Computed values

## monoclinic PbK₃Se₃ (C2/m, #12)
DFT-PBEsol results
maximum phonon frequency at Γ (simulation cell): 204.2 cm^-1

## monoclinic ordered Ga₀.₇₅Al₀.₂₅As (Pm, #6)
DFT-PBEsol results
computed band gap E_g: 0.62 eV
experiment: Ga0.75Al0.25As (alloy, F-43m): band gap = 1.81 eV (film, 300 K, direct, reflectivity)

## MgCd2ZnSO3 (Pm), +0.8% uniaxial strain along [010]
DFT-HSE06 results
remark: without LO-TO splitting
highest Γ-point phonon frequency: 528 cm^-1

## LiIn2NbO6 (R3)
DFT-PBEsol results
atomic volume: 12.1 Å³/atom